Calculated properties

SrZn2In (R3m) | rev-vdW-DF2 (remark: doubtful: it includes the strain energy of another functional's geometry) | formation energy per atom -0.25 eV per atom
AgNCS (P2_1/m, no. 11) | vdW-DF2 | formation energy per atom 0.07 eV per atom [experiment: AgNCS (C2/c): formation enthalpy = 87.91 kJ/mol]
Cr2Co5NiS8 (I-4m2, no. 119) | PET-OMat-S (machine-learned potential) | formation energy per atom -0.52 eV per atom
Zr4CoNi3Si4 (Pm) | MS-PBEl (remark: doubtful: it includes the strain energy of another functional's geometry) | formation energy per atom -0.88 eV per atom